Calculations on W3VS8 (tungsten vanadium sulfide) (space group Pmm2, orthorhombic) with GFN1-xTB (tight binding) yield a lowest optical phonon at the zone centre (negative if imaginary) of 20.10 cm⁻¹. Calculations on LuZnAlC2 (lutetium zinc aluminum carbide) (space group P-4m2, tetragonal) with PET-OMAD-S (machine-learned potential) yield a lowest optical phonon at the zone centre (negative if imaginary) of 111.1 cm⁻¹. Calculations on K2ClBr (space group P4/mmm, tetragonal) (at p = 1.5 GPa) with PBE yield a lowest optical phonon at the zone centre (negative if imaginary) of 46.07 cm⁻¹, a mean electronic relative permittivity of 2.488, a long-wavelength refractive index (mean over directions) of 1.577 and a birefringence (extraordinary less ordinary index) of -0.003. Calculations on HfSiN2O (space group Cm, monoclinic) with MACE-MPA-0 (machine-learned potential) yield a lowest optical phonon at the zone centre (negative if imaginary) of 114.5 cm⁻¹. With PBE, we obtain for double perovskite ScPb2SbO6 a lowest optical phonon at the zone centre (negative if imaginary) of -142.9 cm⁻¹. Calculations on Li6SiWO8 (space group P-42m, tetragonal) with PET-OMAD-S (machine-learned potential) yield a lowest optical phonon at the zone centre (negative if imaginary) of -129.8 cm⁻¹. Calculations on ZnScAlO4 (zinc scandium aluminum oxide) (space group Imma, orthorhombic) with PBEsol yield a lowest optical phonon at the zone centre (negative if imaginary) of 129.3 cm⁻¹, a mean electronic relative permittivity of 4.091 and a long-wavelength refractive index (mean over directions) of 2.023. With LDA, we obtain for an ultrathin sheet of SnO (tin oxide) a lowest optical phonon at the zone centre (negative if imaginary) of 114.3 cm⁻¹.